Sn$_{3}$S$_{5}$Te (P3m1) / r2SCAN+D3(BJ) / crystal density 4.867 g/cm³ / mean distance to the closest neighbouring atom 2.621 angstrom / lattice parameter a 3.724 angstrom / c 18.29 angstrom / average distance from the Sn site to its first coordination shell 2.589 angstrom